DFT results

ordered GeS₀.₁₂₅Se₀.₈₇₅ (Cm, No. 8), -2.25% uniaxial deformation along [010]; GLLB-SC (remark: doubtful); reciprocal of the direction-averaged inverse hole effective mass: 0.463 m_0
Fe₂Co₃Ga (P4/mmm, No. 123), +3% biaxial strain in (100), no Poisson relaxation; DFT-PBEsol (remark: doubtful); E(ε) − E(0): 24.97 meV per atom